When In substituting for Si (next to 4 Ge) in Sn3Ge8Si3 (P1) (1 in 6) is calculated with SG4, the density of electronic states g(E) within roughly 0.4 eV on either side of the Fermi level is 0.128 states/eV per atom.

When a (110)-oriented surface of NiZnAl4 (#141) (6.1 Å film) is calculated with DFT (LDA), the E_vac − EF is 4.6 eV.

We ran HSE06+D3 on a two-dimensional crystal of KSnFI2 (#11) (1 layer) and found that its ionization potential (IP) is 6.0 eV.

We ran DFT-PBEsol on InB2P2As (#156) and found that its calculated band gap is 0.0 eV.

When Mn_Cl× in HMnOCl (#36) (32-atom cell) is calculated with BEEF-vdW, the net magnetic moment of the simulation cell (spin only) is 4 μ_B and the largest local spin magnetic moment μ_spin is 4.489 μ_B.

We ran DFT-PBEsol on MgYAu2Zn2 (#164) and found that its density of electronic states g(E) within roughly 0.4 eV on either side of the Fermi level is 0.461 states/eV per atom.

When Pb substituting for In in BaCa2Mg2In2 (R-3m) (1 in 8) is calculated with PBEsol+D3(BJ), the density of electronic states g(E) within roughly 0.4 eV on either side of the Fermi level is 0.583 states/eV per atom.

When Nb3W (#123) is calculated with SOGGA, the density of electronic states g(E) within roughly 0.4 eV on either side of the Fermi level is 1.068 states/eV per atom.